First-principles data

an extra Ag atom in amorphous TaB2 (relaxed from the largest voids, mean over sites) was studied in RPBE on r²SCAN geometries (remark: the same calculation in r2SCAN missed its lab check; a learned potential made the glass; other atoms move most in some hops; single hops understate the barrier to diffusion), where its minimum single-hop barrier equals 2.10 eV and its solution energy at the saddle point of the lowest-barrier hop, relative to bulk Ag equals 4.90 eV.
amorphous Pd78Cu6Si16 with one added W atom (geometry-optimized from the largest cavities, site average) was studied in r²SCAN (remark: this method missed its lab check; a learned potential made the glass; single hops understate the barrier to diffusion), where its minimum single-hop barrier equals 0.90 eV.
Within RPBE on r²SCAN geometries, amorphous Ti37Al27C36 with one added Hf atom (geometry-optimized from the largest cavities, site average) (remark: the same calculation in r2SCAN missed its lab check; a learned potential made the glass; single hops understate the barrier to diffusion) is found to have a minimum single-hop barrier of 1.74 eV and a solution energy at the saddle point of the lowest-barrier hop, relative to bulk Hf of 1.49 eV.
an extra Ti atom in amorphous Ta50C25N25 (relaxed from the largest voids, mean over sites) was studied in PBEsol on r²SCAN geometries (remark: the same calculation in r2SCAN missed its lab check; a learned potential made the glass; a lower path may be missing; the glass settled further at some sites; single hops understate the barrier to diffusion), where its minimum single-hop barrier equals 2.15 eV and its solution energy at the saddle point of the lowest-barrier hop, relative to bulk Ti equals 0.52 eV.
amorphous Ta75Si25 with one added Ru atom (geometry-optimized from the largest cavities, site average) was studied in r²SCAN (remark: this method missed its lab check; a learned potential made the glass; some hops don't start from their lowest state; single hops understate the barrier to diffusion), where its minimum single-hop barrier equals 1.07 eV and its solution energy at the saddle point of the lowest-barrier hop, relative to bulk Ru equals 1.37 eV.
amorphous WN with one added Pt atom (geometry-optimized from the largest cavities, site average) was studied in r²SCAN (remark: this method missed its lab check; a learned potential made the glass; some hops don't start from their lowest state; the glass settled further at some sites; other atoms move most in some hops; single hops understate the barrier to diffusion), where its minimum single-hop barrier equals 1.70 eV and its solution energy at the saddle point of the lowest-barrier hop, relative to bulk Pt equals 2.54 eV.
an extra Sb atom in amorphous Ta2N (relaxed from the largest voids, mean over sites) was studied in PBEsol on r²SCAN geometries (remark: the same calculation in r2SCAN missed its lab check; a learned potential made the glass; other atoms move most in some hops; the glass settled further at some sites; some hops don't start from their lowest state; single hops understate the barrier to diffusion), where its minimum single-hop barrier equals 2.16 eV and its solution energy at the saddle point of the lowest-barrier hop, relative to bulk Sb equals 2.32 eV.
Within RPBE on r²SCAN geometries, an extra W atom in amorphous TaB2 (relaxed from the largest voids, mean over sites) (remark: the same calculation in r2SCAN missed its lab check; a learned potential made the glass; the glass settled further at some sites; other atoms move most in some hops; single hops understate the barrier to diffusion) is found to have a minimum single-hop barrier of 2.79 eV and a solution energy at the saddle point of the lowest-barrier hop, relative to bulk W of 3.30 eV.
amorphous TaN with one added La atom (geometry-optimized from the largest cavities, site average) was studied in r²SCAN (remark: this method missed its lab check; a learned potential made the glass; other atoms move most in some hops; some hops end in hardly any well; single hops understate the barrier to diffusion), where its minimum single-hop barrier equals 2.40 eV and its solution energy at the saddle point of the lowest-barrier hop, relative to bulk La equals 2.17 eV.
an extra Pd atom in amorphous Ru50Ta50 (relaxed from the largest voids, mean over sites) was studied in r²SCAN (remark: this method missed its lab check; a learned potential made the glass; other atoms move most in some hops; single hops understate the barrier to diffusion), where its minimum single-hop barrier equals 0.99 eV.
an extra B atom in amorphous Ta2N (relaxed from the largest voids, mean over sites) was studied in RPBE on r²SCAN geometries (remark: the same calculation in r2SCAN missed its lab check; a learned potential made the glass; some hops end in hardly any well; the glass settled further at some sites; single hops understate the barrier to diffusion), where its minimum single-hop barrier equals 1.14 eV and its solution energy at the saddle point of the lowest-barrier hop, relative to bulk B equals 0.70 eV.
Within RPBE on r²SCAN geometries, amorphous Ru50Zr50 with one added Rh atom (geometry-optimized from the largest cavities, site average) (remark: the same calculation in r2SCAN missed its lab check; a learned potential made the glass; single hops understate the barrier to diffusion) is found to have a minimum single-hop barrier of 1.00 eV.
Within RPBE on r²SCAN geometries, amorphous Ru80P20 with one added Ru atom (geometry-optimized from the largest cavities, site average) (remark: the same calculation in r2SCAN missed its lab check; a learned potential made the glass; single hops understate the barrier to diffusion) is found to have a minimum single-hop barrier of 1.29 eV.
amorphous Ru46W28N26 with one added Ru atom (geometry-optimized from the largest cavities, site average) was studied in RPBE on r²SCAN geometries (remark: the same calculation in r2SCAN missed its lab check; a learned potential made the glass; some hops end in hardly any well; the glass settled further at some sites; single hops understate the barrier to diffusion), where its minimum single-hop barrier equals 1.04 eV and its solution energy at the saddle point of the lowest-barrier hop, relative to bulk Ru equals 1.99 eV.
an extra Mg atom in amorphous TiSi (relaxed from the largest voids, mean over sites) was studied in r²SCAN (remark: this method missed its lab check; a learned potential made the glass; single hops understate the barrier to diffusion), where its minimum single-hop barrier equals 1.16 eV and its solution energy at the saddle point of the lowest-barrier hop, relative to bulk Mg equals 2.25 eV.
amorphous Ta50C25N25 with one added Ag atom (geometry-optimized from the largest cavities, site average) was studied in RPBE on r²SCAN geometries (remark: the same calculation in r2SCAN missed its lab check; a learned potential made the glass; the glass settled further at some sites; single hops understate the barrier to diffusion), where its minimum single-hop barrier equals 1.67 eV and its solution energy at the saddle point of the lowest-barrier hop, relative to bulk Ag equals 3.64 eV.